Computed values

formula  space group  method  isochoric specific heat at 298 K [J/(g K)]
rocksalt gallium nitride  -  r2SCAN  0.472
orthorhombic MgMoO4 (magnesium molybdate)  Cmcm  r2SCAN  0.591
inverse spinel magnesium gallate  Imma  r2SCAN  0.557
ThNF  R-3m  r2SCAN  0.236
monoclinic SrNiSi2O6  C2/c  r²SCAN+U  0.567
rhombohedral MgO (magnesium oxide)  R-3m  r2SCAN  0.914
AgCuAl2Te4  I-42m  r²SCAN+rVV10  0.256
orthorhombic LiNdTi2O6  Pmc2_1  r2SCAN  0.555
rhombohedral SmCuO2  R-3m  r2SCAN  0.335
CdI2-type titanium dichloride  -  r²SCAN+U+rVV10  0.582
orthorhombic SrCaZnP2  Cmc2_1  r2SCAN  0.455
monoclinic Sr2(SO3)(SO4)  Cm  r2SCAN  0.544
triclinic ScAlV2O6  P1  r²SCAN+U  0.672
triclinic RbLiTeO3·2H2O  P1  r2SCAN  0.594
stibiocolumbite (NbSbO4)  -  r2SCAN  0.417
orthorhombic KLi2As  Pmmn  r2SCAN  0.694
monoclinic Cu2NiGeO4  P2/m  r²SCAN+U  0.469
monoclinic MgBeSe2  Cm  r2SCAN  0.453
alpha-Mg2V2O7  P21/c  r2SCAN  0.743
tetragonal CdBeO2  I-42d  r2SCAN  0.452
orthorhombic Mg2GeSe4  Pnma  r2SCAN  0.374
HgMoO4  C2/c  r2SCAN  0.316
monoclinic LiCrW2O8  C2/c  r²SCAN+U  0.388
triclinic As2Te2S  P-1  r²SCAN+rVV10  0.270
Tl3AsO4  P63  r2SCAN  0.221
monoclinic Pt2SnO6  C2/m  r²SCAN+rVV10  0.263
In2Se3  I41md  r²SCAN+rVV10  0.256
M'-gadolinium tantalate  -  r2SCAN  0.285
monoclinic MgSb2F12 (magnesium hexafluoroantimonate)  C2  r²SCAN+rVV10  0.601
wurtzite manganese selenide  -  r2SCAN  0.354
monoclinic Ba2Mn(OH)6  P2_1/c  r²SCAN+U  0.568
tetragonal ordered InAs0.5P0.5  P-4m2  r²SCAN+rVV10  0.276